DFT results

- ordered Zr0.5Ti0.5N (P4/mmm, no. 123), (110) surface, 8.8 Å film: DFT (LDA) DOS near EF (about ±0.2 eV) 0.432 states/eV per atom
- Pt, film with its surfaces parallel to the (111) planes, about 14 Å thick: DFT-PBEsol DOS near EF (about ±0.2 eV) 1.870 states/eV per atom
- PtPdGe2 (Pmn2_1, no. 31), (100) surface, 9.1 Å film: DFT-PBEsol DOS near EF (about ±0.2 eV) 0.478 states/eV per atom
- beta-FeB, (001) surface, 4.0 Å film: DFT-PBEsol DOS near EF (about ±0.2 eV) 0.401 states/eV per atom, spin polarization P close to the Fermi level -33.80 %, maximum local spin moment 2.297 μ_B
- LaFeSi (P4/nmm, no. 129), (100) surface, 10.1 Å film: r2SCAN+rVV10 DOS near EF (about ±0.2 eV) 1.116 states/eV per atom
- ScVC2 (R-3m, no. 166): DFT-PBE DOS near EF (about ±0.2 eV) 0.220 states/eV per atom
- TiWAl (Fmm2, no. 42), (001) surface, 7.0 Å film: WC DOS near EF (about ±0.2 eV) 1.364 states/eV per atom
- RuPd2NiGe2 (P-4m2), (001) surface, 6.5 Å film: DFT-PBE DOS near EF (about ±0.2 eV) 1.188 states/eV per atom
- TiTaAl4 (Amm2, no. 38), (010) surface, 7.8 Å film: DFT-PBEsol DOS near EF (about ±0.2 eV) 0.509 states/eV per atom
- Sn4As3 (R-3m, no. 166), (10-11) surface, 7.0 Å film: DFT-r2SCAN (remark: doubtful) DOS near EF (about ±0.2 eV) 0.264 states/eV per atom
- NbWSe4 (Cm): DFT-r2SCAN DOS near EF (about ±0.2 eV) 0.455 states/eV per atom
- CoTe2, film with its surfaces parallel to the (010) planes, about 9 Å thick: DFT-r2SCAN DOS near EF (about ±0.2 eV) 0.557 states/eV per atom